{"formula": "AgAl3As2Te2", "sg": "P-4m2", "xc": "PET-OMat-S (machine-learned potential)", "average volume per atom [Å3/atom]": 27}
{"formula": "SrLaAgTe3", "sg": "P21/m", "xc": "PET-OMat-S+D3(BJ) (machine-learned potential)", "bulk modulus [GPa]": 37}
{"formula": "YGaO3", "sg": "C2/c", "case": "neutral Ga(Y) defect (site 1 of 2), supercell size: 40 atoms", "xc": "HSE06", "computed widest gap in the density of states around E_F [eV]": 4.599, "computed ε(lowest unoccupied) − ε(highest occupied) [eV]": 4.599}
{"formula": "ilmenite-type CdSnO3", "case": "Cr(Sn) defect, 1 in every 8 substituted", "experimental value": "undoped CdSnO3 (ilmenite, R-3): band gap 3.07 eV", "xc": "TM", "computed widest gap in the density of states around E_F [eV]": 0.883, "computed ε(lowest unoccupied) − ε(highest occupied) [eV]": 0.448}
{"formula": "TaPd14Cu", "sg": "P4/mmm", "case": "neutral V(Pd) defect (site 3 of 5), 32-atom host supercell, chemical potentials taken from the elemental phases", "xc": "PET-OMat-S (machine-learned potential)", "E_f [eV]": 1.4}
{"formula": "HfZr3Zn2In5", "sg": "Pm", "xc": "r2SCAN+SOC", "average volume per atom [Å3/atom]": 21}
{"formula": "Mg3Bi2 (0001) surface", "sg": "R-3c", "case": "slab thickness = 17.2 Å", "xc": "r²SCAN", "surface energy [J/m²]": 0.4}
{"formula": "ordered Cu2ZnSi0.5Ge0.5S4", "sg": "C2", "xc": "r²SCAN", "remark": "doubtful: it includes the strain energy of another functional's geometry", "ΔE_f [eV atom⁻¹]": -0.6}
{"formula": "Ta2TiSi2C5", "sg": "P3m1", "case": "N(C) defect (next to 4 Si), 1 in every 15 substituted", "xc": "r2SCAN+SOC", "mean density of states in a window of roughly ±0.4 eV centred on E_F [states/eV per atom]": 0.361}
{"formula": "Mn3Ga", "case": "slab model of the (10-10) surface, approx. thickness 9 Å, Al instead of the outermost Ga", "xc": "HSE06", "computed electronic band gap [eV]": 0.0}
{"formula": "Sc2Rh4Pt2B", "sg": "I4/mmm", "case": "neutral Rh(Pt) defect, supercell size: 36 atoms", "xc": "SOGGA", "mean density of states in a window of roughly ±0.4 eV centred on E_F [states/eV per atom]": 0.650}
{"formula": "Ag4Sn2Se5", "sg": "R-3m", "case": "(10-11) surface, 7.2 Å film", "xc": "PBEsol", "mean density of states in a window of roughly ±0.2 eV centred on E_F [states/eV per atom]": 0.529}
{"formula": "ordered Zr0.25Ti0.75CoNiZn", "sg": "I222", "xc": "SevenNet-0 (machine-learned potential)", "remark": "doubtful: it relaxed to a cell whose proportions differ from the given one's by over 8%", "transverse acoustic velocity v_T in polycrystalline form [km/s]": 1.847, "Debye temperature Θ_D from the average sound velocity [K]": 266.6}
{"formula": "NaMoF6 (001) surface", "sg": "Fm-3m", "case": "slab thickness = 12.6 Å", "xc": "MACE-MPA-0 (machine-learned potential)", "surface energy [J/m²]": 0.1}
{"formula": "CdSb2", "sg": "P-3m1", "case": "(0001) surface, 21.9 Å film", "xc": "PBEsol", "mean density of states in a window of roughly ±0.2 eV centred on E_F [states/eV per atom]": 0.590}
{"formula": "InSbS4", "sg": "P2/m", "xc": "r2SCAN+rVV10", "average electron effective mass [mₑ]": 0.53}
{"formula": "Co3Ga4 (0001) surface", "sg": "R-3m", "case": "slab thickness = 12.8 Å", "xc": "r2SCAN+rVV10", "work function Φ [eV]": 4.9}
{"formula": "LuGaO3", "sg": "R-3c", "xc": "MACE-MPA-0 (machine-learned potential)", "average volume per atom [Å3/atom]": 11}
{"formula": "Ag2Cr2TiSe6 (10-10) surface", "sg": "P-31m", "case": "slab thickness = 10.8 Å", "xc": "PBEsol+DMFT", "max. long-lived d moment (PM state) [μ_B]": 3.158, "maximum instantaneous local moment of a d shell [μ_B]": 3.395}
{"formula": "InSbTe4", "sg": "C2/m", "case": "(010) surface, 6.5 Å film", "xc": "LDA", "remark": "doubtful: the gap is so narrow that the bands may be crossed or inverted", "computed electronic band gap [eV]": 0.1}
{"formula": "Mn3N2", "sg": "P4/mmm", "case": "O(N) defect, 1 in every 16 substituted", "xc": "HSE06", "net spin magnetisation per cell [μ_B]": 0.521, "maximum site-projected spin moment [μ_B]": 3.940}
{"formula": "RbGaF3", "sg": "P-1", "xc": "r²SCAN", "remark": "doubtful", "average electron effective mass [mₑ]": 1.07}
{"formula": "MnPdNiGa (100) surface", "sg": "I-4m2", "case": "slab thickness = 7.6 Å", "xc": "HISS", "computed electronic band gap [eV]": 0.0}
{"formula": "Mg3InAlO6", "sg": "R3m", "case": "neutral Mg interstitial, 33-atom cell, from the pure elements", "xc": "WC", "remark": "doubtful: it includes the strain energy of another functional's geometry", "E_f [eV]": 2.0}